- ordered Cs₁.₅Rb₀.₅S (space group P4̄m2, No. 115), at p = 0.5 GPa: DFT-r2SCAN a-axis lattice constant 5.652 angstrom, c lattice constant 7.991 angstrom, mass density 3.567 g/cm3, ⟨d_NN⟩ 3.451 angstrom, shortest Cs–neighbor distance in the first coordination shell 3.432 angstrom, distance from Cs to its farthest first-shell neighbor 3.490 angstrom
- PbGeSi₆ (space group R3m, No. 160): PET-MAD-S 1.6 (machine-learned potential) bulk modulus B_0 73 GPa
- Mg₃IrGa₃Ge₂ (space group P6̄2m, No. 189): MACE-MPA-0 (machine-learned potential) V/N 18.1 Å³ per atom
- Rb₂CdZnSb₂ (space group P6̄m2, No. 187): DFT-r2SCAN a-axis lattice constant 4.718 angstrom, c lattice constant 11.14 angstrom, mass density 4.582 g/cm3, ⟨d_NN⟩ 3.110 angstrom
- Mn₂B₂Si (space group Cmmm, No. 65), -2.4% isotropic strain within the (001) plane: PBEsol+DMFT largest lasting magnetic moment of any d shell in the paramagnetic regime 0.446 μ_B, largest instantaneous d-shell magnetic moment 1.842 μ_B, quasiparticle mass enhancement 1.550
- Heusler YCu2In (space group Fm-3m): rMS-RPBEl mean density of states in a window of roughly ±0.2 eV centred on E_F 0.344 states/eV per atom, mean magnitude of the group velocity on the Fermi surface 6.969 10⁵ m/s
- Ba₂Zn₂SnAs (space group P6̄m2, No. 187): DFT-PBEsol bulk modulus B_0 42 GPa
- Rb₃AuC₄N₄ (space group R3c, No. 161): DFT-PBEsol G_H 4.62 GPa, Young's modulus (Voigt–Reuss–Hill average) 12.41 GPa, elastic constant C11 17.16 GPa, elastic constant C12 7.23 GPa, elastic constant C13 12.20 GPa